First-principles data

monoclinic Ag$_{2}$P$_{2}$O$_{7}$ (C2/c, no. 15), 600 K / r2SCAN / median mean free path (MFP) of heat-conducting phonons: 5.6 nm / median phonon group velocity (heat-carrying modes): 2.1 km/s / median phonon lifetime (heat-carrying modes): 3.1 ps
Cs2KAs (P63/mmc), at 300 K / r2SCAN+rVV10 / median mean free path (MFP) of heat-conducting phonons: 8.5 nm / median phonon group velocity (heat-carrying modes): 1.3 km/s / median phonon lifetime (heat-carrying modes): 5.8 ps